Simulation summary

Pt [Fm-3m], step along [011] on the (100) surface, unreconstructed, one layer high, from the vicinal (5 -1 1) surface with terraces 6.9 Å wide / RPBE on rescaled PBEsol geometries (remark: such dipoles came out smaller than the few measured ones) / step dipole per period along the edge (positive values lower the work function) 0.005 D
bare NiSi(010), in the setting Pnma, whose b is the shortest axis, surface Si atom (bonded to 4 Ni and Si, and to Hf and I of the adsorbate; 0.1 Å below the adsorbate-free surface's top heavy atom) beside intact adsorbed HfI4, coverage 0.89 per nm² / r2SCAN ΔSCF on r2SCAN+rVV10 geometries (remark: its lab check passed, but had no case like this; the thin slab distorts; the surface is metastable, as it has a lower form; partly dissociated, with a bond stretched by over 18%; at best metastable, as a reacted form is lower) / Si 2p3/2 binding energy (referenced to the Fermi level, calibrated to one measured line) 99.32 eV / EB(Si 2p3/2) − EB(substrate Si 2p3/2) -0.25 eV / Si 2p3/2 initial-state shift vs. the substrate line -0.16 eV / screening component of the substrate-referenced silicon 2p3/2 binding-energy shift -0.09 eV
2H-WSe2 (P63/mmc) with Cl on 6.25% of the Se sites (2.0×10²¹ cm⁻³), bulk layered crystal, periodic array of neutral dopants, at the undoped r2SCAN+rVV10 lattice / r2SCAN on r2SCAN+rVV10 geometries (remark: the same calculation in HSE06 missed its lab check) / change in the electron optical mass on including SOC (rigid bands of the undoped host filled with as many electrons) 14 %
GaN, Li on the Ga site adjacent to Mn on the Ga site, charge -2, spin 2, about Cs symmetry, nucleus: Mn with 4 N at 1.85 to 2.04 Å, part of the defect and with the most spin / HSE06 (remark: not checked against measurements) / nuclear quadrupole coupling constant of ⁵⁵Mn -19.3 MHz / nuclear quadrupole coupling asymmetry η 0.08
octafluorocyclobutane adsorbed on hydroxylated bixbyite In2O3(111), with 3.4 bridging OH per nm², associative (non-dissociative) adsorption at 0.56 nm⁻² / rev-vdW-DF2//r2SCAN+rVV10 (remark: not checked against measurements) / adsorption energy (negative if bound) -0.36 eV
θ-Al2O3 [#12], Al vacancy adjacent to interstitial H, charge 0, spin 1, on the Al site with 4 O at a mean 1.77 Å, about C1 symmetry, nucleus: O with 4 Al at 1.80 to 2.03 Å, 2.64 Å from the atom with the most spin / r2SCAN on HSE06 geometries / quadrupolar coupling constant χ of oxygen-17 -0.91 MHz / atomic spin population (Voronoi partitioning) 0.035 electrons
Si4O5N2 on Si(001), O vacancy with added F (charge 0; spin moment 1 μB; 2.1 Å into the amorphous Si4O5N2 from the interface; nearest its centre are Si at 0.5 Å, O at 1.4 Å and O at 1.5 Å) in a stack / PBEsol on HSE06 geometries (remark: atoms' shifts narrowly missed their lab check; one small model of the interface) / defect-induced initial-state Si 2p CLS of a single atom at 0.5 Å from the centre of the defect 0.16 eV / defect-induced initial-state O 1s CLS of a single atom at 1.4 Å from the centre of the defect 0.16 eV / defect-induced initial-state O 1s CLS of a single atom at 1.5 Å from the centre of the defect 0.21 eV / defect-induced initial-state N 1s CLS of a single atom at 2.0 Å from the centre of the defect -0.01 eV / defect-induced initial-state Si 2p CLS of a single atom at 3.0 Å from the centre of the defect 0.07 eV / defect-induced initial-state Si 2p CLS of a single atom at 3.1 Å from the centre of the defect 0.08 eV
the aqueous oxidation of the Si-Si bond of SiF-Si at a corner of a ten-atom cage cut from silicon and capped with H, as on a (111) face (a cluster model of silicon) by peracetic acid with HF, 3 further explicit waters, etchant at 1 mol/L, its parts already together, multistep oxidation / PBE0-D3(BJ)/SMD//B3LYP-D4 (remark: this method missed its lab check; the change with temperature is unreliable) / log₁₀(k_TST/s⁻¹) per bond (80 °C, [preassociated etchant] = 1 M) -0.2